1. C12H6N4O2S2 (P21/c): r2SCAN+rVV10 electron density-of-states effective mass 7.6 mₑ, effective conduction band density of states (300 K) 5.3e+20 cm⁻³, ΔE to next CB 0.00 eV, valence-band hole effective mass 2.0 mₑ, hole density-of-states effective mass 4.1 mₑ, effective density of states for holes at T = 300 K 2.1e+20 cm⁻³
2. triclinic MgV₂O₂(PO₄)₂ (#1): r2SCAN+U electron density-of-states effective mass 4.6 mₑ, effective conduction band density of states (300 K) 2.5e+20 cm⁻³, E(next same-spin CB) − E(lowest CB) 0.01 eV, energy separation to the opposite-spin conduction band minimum 0.83 eV, valence-band hole effective mass 6.4 mₑ, hole density-of-states effective mass 7.2 mₑ
3. orthorhombic K₂AgVSe₄ (#70): r2SCAN+rVV10 electron density-of-states effective mass 5.7 mₑ, effective conduction band density of states (300 K) 3.4e+20 cm⁻³, ΔE to next CB 0.00 eV, valence-band hole effective mass 1.1 mₑ, hole density-of-states effective mass 1.8 mₑ, effective density of states for holes at T = 300 K 6.1e+19 cm⁻³
4. monoclinic Ag₂PdF₄ (#14): r2SCAN electron density-of-states effective mass 2.5 mₑ, effective conduction band density of states (300 K) 9.8e+19 cm⁻³, ΔE to next CB 0.26 eV, valence-band hole effective mass 2.2 mₑ, hole density-of-states effective mass 2.1 mₑ, effective density of states for holes at T = 300 K 7.8e+19 cm⁻³
5. tetragonal Rb₂PtCl₄ (#123): r2SCAN+rVV10 electron density-of-states effective mass 1.5 mₑ, effective conduction band density of states (300 K) 4.4e+19 cm⁻³, ΔE to next CB 3.27 eV, valence-band hole effective mass 9.3 mₑ, hole density-of-states effective mass 15 mₑ, effective density of states for holes at T = 300 K 1.4e+21 cm⁻³
6. rhombohedral CaY₂SnO₆ (#146): r2SCAN electron density-of-states effective mass 0.50 mₑ, effective conduction band density of states (300 K) 8.8e+18 cm⁻³, ΔE to next CB 1.98 eV, valence-band hole effective mass 5.2 mₑ, hole density-of-states effective mass 11 mₑ, effective density of states for holes at T = 300 K 8.6e+20 cm⁻³
7. monoclinic FeClO₂ (#13): r2SCAN+U electron density-of-states effective mass 3.4 mₑ, effective conduction band density of states (300 K) 1.6e+20 cm⁻³, E(next same-spin CB) − E(lowest CB) 0.01 eV, valence-band hole effective mass 1.2 mₑ, hole density-of-states effective mass 1.5 mₑ, effective density of states for holes at T = 300 K 4.7e+19 cm⁻³
8. RbCdBr3 (Pnma): r2SCAN+rVV10 electron density-of-states effective mass 0.35 mₑ, effective conduction band density of states (300 K) 5.2e+18 cm⁻³, ΔE to next CB 0.48 eV, valence-band hole effective mass 2.5 mₑ, hole density-of-states effective mass 6.0 mₑ, effective density of states for holes at T = 300 K 3.7e+20 cm⁻³
9. Rb2KF3 (Immm): r2SCAN electron density-of-states effective mass 0.50 mₑ, effective conduction band density of states (300 K) 8.9e+18 cm⁻³, ΔE to next CB 2.27 eV, valence-band hole effective mass 4.2 mₑ, hole density-of-states effective mass 18 mₑ, effective density of states for holes at T = 300 K 2e+21 cm⁻³
10. hexagonal Bi₃(TeO₆)(BO₃) (#173): r2SCAN electron density-of-states effective mass 0.61 mₑ, effective conduction band density of states (300 K) 1.2e+19 cm⁻³, ΔE to next CB 0.38 eV, valence-band hole effective mass 1.3 mₑ, hole density-of-states effective mass 2.0 mₑ, effective density of states for holes at T = 300 K 6.9e+19 cm⁻³
11. monoclinic GeIrTe (#14): r2SCAN electron density-of-states effective mass 0.92 mₑ, effective conduction band density of states (300 K) 2.2e+19 cm⁻³, ΔE to next CB 0.00 eV, valence-band hole effective mass 0.38 mₑ, hole density-of-states effective mass 0.84 mₑ, effective density of states for holes at T = 300 K 1.9e+19 cm⁻³
12. Ba2LaAg5O6 (C2/m): r2SCAN electron density-of-states effective mass 0.94 mₑ, effective conduction band density of states (300 K) 2.3e+19 cm⁻³, ΔE to next CB 0.33 eV, valence-band hole effective mass 1.7 mₑ, hole density-of-states effective mass 3.4 mₑ, effective density of states for holes at T = 300 K 1.5e+20 cm⁻³
13. tetragonal Rb₂TlZn₂F₇ (#139): r2SCAN electron density-of-states effective mass 0.59 mₑ, effective conduction band density of states (300 K) 1.2e+19 cm⁻³, ΔE to next CB 0.66 eV, valence-band hole effective mass 1.9 mₑ, hole density-of-states effective mass 4.8 mₑ, effective density of states for holes at T = 300 K 2.6e+20 cm⁻³
14. KICl4 (I4/mcm): r2SCAN+rVV10 electron density-of-states effective mass 3.1 mₑ, effective conduction band density of states (300 K) 1.4e+20 cm⁻³, ΔE to next CB 0.00 eV, valence-band hole effective mass 26 mₑ, hole density-of-states effective mass 25 mₑ, effective density of states for holes at T = 300 K 3.2e+21 cm⁻³
15. tetragonal FeRhTeO₆ (#102): r2SCAN+U electron density-of-states effective mass 0.89 mₑ, effective conduction band density of states (300 K) 2.1e+19 cm⁻³, E(next same-spin CB) − E(lowest CB) 0.23 eV, valence-band hole effective mass 9.3 mₑ, hole density-of-states effective mass 8.2 mₑ, effective density of states for holes at T = 300 K 5.9e+20 cm⁻³
16. rhombohedral Mg₃V₂O₈ (#166): r2SCAN electron density-of-states effective mass 19 mₑ, effective conduction band density of states (300 K) 2.1e+21 cm⁻³, ΔE to next CB 0.00 eV, valence-band hole effective mass 3.3 mₑ, hole density-of-states effective mass 10 mₑ, effective density of states for holes at T = 300 K 8.3e+20 cm⁻³